Calculations on adsorbed AlHI → adsorbed AlH + adsorbed I on θ-CuAl2(101) with Al/Cu termination with rev-vdW-DF2 yield a stretched Al-I bond length in the TS geometry (bond breaking) of 2.89 Å, a modulus of the imaginary harmonic frequency of the transition structure on a rigid slab of 20 cm⁻¹, a q_ads(TS), net Bader charge of -0.45 e and a ZPE correction to the forward barrier of 0.00 eV.